First-principles data

a free-standing (001) film of 2 cation layers cut from tetragonal (P42/nmc) HfO2, indexed on a 3.6 × 3.6 × 5.2 Å cell, in-plane lattice relaxed, with areas as cut, bare, held to its symmetry / r2SCAN+rVV10 (remark: not checked against measurements; keeps its phase only while its symmetry is held; the k-mesh can miss a band edge) / electron affinity (from the bulk band edge, mean of both faces) 2.93 eV
vacuum-separated ZrO₂ (100) slab containing 6 cation layers and constructed from the monoclinic structure (space group P21/c), lateral cell dimensions optimized, as-cut areas used, no adsorbates / HSE06 on r2SCAN+rVV10 geometries (remark: not checked against measurements; the k-mesh can miss a band edge) / electron affinity (from the bulk band edge, mean of both faces) 3.31 eV